{"compound": "Sr₂SeF₂", "space_group": "I4/mmm, #139", "method": "DFT (LDA)", "remark": "without LO-TO splitting", "highest phonon wavenumber at q = 0 (without LO–TO splitting) [cm-1]": 334}
{"compound": "In₃AlNP₃", "space_group": "Cm, #8", "method": "GFN1-xTB (tight binding)", "remark": "without LO-TO splitting", "highest phonon wavenumber at q = 0 (without LO–TO splitting) [cm-1]": 394}
{"compound": "Ni2CuAl", "space_group": "I4/mmm", "method": "DFT-PBEsol", "remark": "without LO-TO splitting", "highest phonon wavenumber at q = 0 (without LO–TO splitting) [cm-1]": 335}
{"compound": "CuAu-ordered CuAlSe2", "space_group": "P-4m2", "method": "DFT (LDA)", "remark": "without LO-TO splitting", "highest phonon wavenumber at q = 0 (without LO–TO splitting) [cm-1]": 380}
{"compound": "W₂SiC", "space_group": "Imm2, #44", "method": "DFT-HSE06", "remark": "without LO-TO splitting", "highest phonon wavenumber at q = 0 (without LO–TO splitting) [cm-1]": 531}
{"compound": "Lu₂RuNi₃", "space_group": "R3̄m, #166", "system": "biaxial ε_∥ = -3.6%, (101̄0) plane", "method": "DFT-HSE06", "remark": "without LO-TO splitting", "highest phonon wavenumber at q = 0 (without LO–TO splitting) [cm-1]": 308}
{"compound": "W4MoC4", "space_group": "I4/m", "method": "PET-MAD-S 1.6 (machine-learned potential)", "remark": "without LO-TO splitting", "highest phonon wavenumber at q = 0 (without LO–TO splitting) [cm-1]": 692}
{"compound": "TaO", "space_group": "R-3m", "system": "at 8 GPa", "method": "DFT-HSE06", "remark": "without LO-TO splitting", "highest phonon wavenumber at q = 0 (without LO–TO splitting) [cm-1]": 408}
{"compound": "Zr₂ZnAl₃", "space_group": "R3̄m, #166", "method": "PET-MAD-S 1.6 (machine-learned potential)", "remark": "without LO-TO splitting", "highest phonon wavenumber at q = 0 (without LO–TO splitting) [cm-1]": 457}
{"compound": "Zr₂TaNbO₈F₂", "space_group": "P2, #3", "system": "biaxial ε_∥ = +0.75%, (001) plane", "method": "PET-OMAD-S (machine-learned potential)", "remark": "without LO-TO splitting", "highest phonon wavenumber at q = 0 (without LO–TO splitting) [cm-1]": 880}
{"compound": "La₂PtGa", "space_group": "Amm2, #38", "method": "DFT-PBEsol", "remark": "without LO-TO splitting", "highest phonon wavenumber at q = 0 (without LO–TO splitting) [cm-1]": 164}
{"compound": "Mg2HgZnTe4", "space_group": "Pmm2", "system": "-0.8% biaxial strain in the (100) plane", "method": "DFT-r2SCAN", "remark": "without LO-TO splitting", "highest phonon wavenumber at q = 0 (without LO–TO splitting) [cm-1]": 264}